First-principles data

compound & space group & theory & result \\
\hline
Hf$_{3}$Ir$_{2}$Zn$_{3}$ & P$\bar{6}$2m & DFT-r2SCAN & elastic stiffness constant C$_{11}$ 184 GPa; elastic stiffness constant C$_{12}$ 111 GPa; elastic stiffness constant C$_{13}$ 125 GPa; elastic stiffness constant C$_{33}$ 162 GPa; elastic stiffness constant C$_{44}$ 81.3 GPa \\
PrPt$_{4}$B & P6/mmm & DFT-r2SCAN & bulk modulus B 196 GPa \\